When gaseous AlMe3(C2H4) (name: (ethylene)trimethylaluminium) is calculated with CCSD(T)//ωB97X-D3(BJ) (remark: not checked against measurements), the vertical ionization energy is 9.47 eV, the adiabatic ionization energy is 8.42 eV, the adiabatic electron affinity is 0.60 eV and the anion vertical detachment energy is 1.89 eV.
We ran RPBE + harmonic transition-state theory on rescaled r2SCAN geometries and vibrations on migration of the helium interstitial in titanium mononitride (space group Fm-3m) (p(He) = 1 bar, dilute-solution approximation, compound formation neglected) (remark: not checked against measurements) and found that its log10 of the permeability in atoms/(m s) (100 °C) is -63.1, its log10 of the permeability in atoms/(m s) (400 °C) is -27.7 and its log10 of the permeability in atoms/(m s) (800 °C) is -11.4.
When a Pca2_1 HfO2 (011) slab in vacuum (8 cation layers) (polar along c, each face carrying 2 H2O per 37 Å² surface cell) is calculated with r2SCAN+rVV10 (remark: this method missed its lab check; includes the effect of the field from its faces' net charge; rough, as the bare film leaves this phase), the energy change from the bare film (per H2O taken up, negative if favorable) is -1.434 eV.
We ran r2SCAN+rVV10 on the reaction GeH3* → GeH* + H2(g) (elimination from an adsorbed fragment; the group's H leaves with one of its own H atoms) at two bonded surface atoms (Ge-GeH3 and Ge-H) on otherwise H-passivated Ge(110) surface (cell cross-section 1.36 nm² parallel to the surface) (remark: not checked against measurements; a higher saddle may lie on the way; a lower path may exist; the saddle covers only part of the step; the surface rearranged as it relaxed) and found that its activation barrier is 1.73 eV and its reverse barrier (from the adsorbed products) is 0.28 eV.
When NH2/Ir(211) (1.09 nm² of surface per periodic cell) is calculated with RPBE//rev-vdW-DF2, the mean formation energy per adsorbate (0.9 per nm², against NH3(g) and H2(g)) is -0.83 eV, the mean formation energy per adsorbate (3.7 per nm², against NH3(g) and H2(g)) is -0.56 eV, the mean formation energy per adsorbate (5.5 per nm², against NH3(g) and H2(g)) is -0.33 eV, the mean formation energy per adsorbate (7.3 per nm², against NH3(g) and H2(g)) is -0.07 eV, the mean formation energy per adsorbate (9.1 per nm², against NH3(g) and H2(g)) is 0.08 eV and the mean formation energy per adsorbate (11.0 per nm², against NH3(g) and H2(g)) is 0.21 eV.
When the vapor-phase oxidative addition (OA) step RhH(CO)3 + HI → RhH2I(CO)3 is calculated with transition-state theory with Eckart tunneling on r2SCAN-D4//ωB97X-D3(BJ) (remark: the same calculation in ωB97M-V missed its lab check on rates; part of the path wasn't followed, so the barrier may be higher; overstated, as the saddle lies below the reactants; may be far slower at low pressure), the log10 of the rate constant in cm³ molecule⁻¹ s⁻¹ (100 °C, high-pressure limit) is -9.8, the log10 of the rate constant in cm³ molecule⁻¹ s⁻¹ (200 °C, high-pressure limit) is -10.3, the log10 of the rate constant in cm³ molecule⁻¹ s⁻¹ (300 °C, high-pressure limit) is -10.7 and the log10 of the rate constant in cm³ molecule⁻¹ s⁻¹ (400 °C, high-pressure limit) is -11.1.
When Cu solute at the Σ9(221)[1-10] STGB in fcc Al (A = 0.96 nm² per solute) is calculated with PBEsol (remark: the same calculation in r2SCAN missed its lab check), the segregation energy from a substitutional site in bulk Al (negative if bound) (most stable site) is -0.40 eV.
We ran r2SCAN on PBEsol geometries on Al randomly substituted for Zr in zirconium trialuminide (space group I4/mmm) (D0₂₃-type, 5.8 in every 100 lattice sites, corresponding to 23% of the zirconium sites) and found that its density of states at the Fermi level is 0.33 states/(eV atom).